Simulation summary

| compound | system | functional | remark | initial-state ΔBE(O 1s) vs. the O mean in the defect-free film [eV] | ΔE_B(O 1s, initial state) with respect to the same site in the defect-free cell [eV] |
|---|---|---|---|---|---|
| amorphous InGaZnO4 | O atom (bonded to 2 In and 1 Zn; 2.37 Å from the defect) at interstitial H (charge +1; as a hydroxyl; nearest metals Zn at 2.3 Å, Zn at 2.5 Å, In at 2.5 Å, In at 2.6 Å and In at 2.8 Å) | r2SCAN | not checked against measurements; a learned potential made the glass; without the cell's charged background, about 0.2 eV higher per unit of positive charge; with the core hole its sign may differ | -0.48 | 0.03 |